Task: estimate the PBE0-D3(BJ)//ωB97X-D3(BJ) result for the gas-phase reaction of RuOF4 with HN(CH3)2 giving RuO(N(CH3)2)F3 and HF (remark: the same calculation in ωB97M-V missed its lab check on transition metals' reaction enthalpies).
Answer: ΔH of reaction at 298 K -111.8 kJ/mol